Simulation summary

- BiTeF [P3m1]: r²SCAN+D3(BJ) calculated VBM–CBM gap 1.4 eV
- Hf2Sn [I4/mcm], constrained to the Hf2Ge lattice: r²SCAN+rVV10+SOC average DOS within approximately ±0.2 eV of the Fermi level 0.291 states/eV per atom
- Hf2WCu [P4/mmm], on the lattice of Ti2WCu: HSE06 hybrid DFT average DOS within approximately ±0.2 eV of the Fermi level 0.583 states/eV per atom, average Fermi velocity 5.943 10⁵ m/s
- Zn2AuCu [P4/mmm]: MACE-MPA-0 (machine-learned potential) (remark: without LO-TO splitting) highest-frequency Γ mode without LO–TO splitting 172 cm-1
- MgZnO2 [P4/nmm]: r2SCAN meta-GGA unit-cell parameter a 2.999 Å, lattice constant c 8.475 Å, ρ 5.303 g cm⁻³, average nearest-neighbor distance 2.101 Å, minimum distance from Zn to its nearest neighbors 2.120 Å, longest center-to-vertex distance in the Zn coordination polyhedron 2.144 Å
- Mn2NiPt9 [P-3m1], (0001)-plane biaxial strain: +2.4%, cell clamped out of plane: PBEsol+DMFT long-time d-shell moment in the paramagnet (maximum over sites) 4.002 Bohr magnetons, largest instantaneous d-electron local moment 4.103 Bohr magnetons
- Al4As3Sb [R3m], on the lattice of Ga4As3Sb: B3LYP calculated direct band gap 1.978 eV
- In2Ga2AlP5 [I-4m2]: GFN1-xTB (tight binding) cell volume per atom 23 Å3/atom
- NaRa2O6Br [Fm-3m], constrained to the NaRa2O6I lattice: r2SCAN meta-GGA (remark: doubtful) static relative permittivity 14
- LaRuNiP2 [I-4m2]: WC average DOS within approximately ±0.2 eV of the Fermi level 0.825 states/eV per atom
- Ti2In [P63/mmc]: r²SCAN+D3(BJ) average DOS within approximately ±0.2 eV of the Fermi level 1.165 states/eV per atom
- L12 NbRu3, -1% strain applied along the [001] axis: SCAN average DOS within approximately ±0.2 eV of the Fermi level 1.000 states/eV per atom, average Fermi velocity 5.218 10⁵ m/s, energy relative to the unstrained structure 0.779 meV per atom, uniaxial stress (+ tensile, − compressive) -2.531 GPa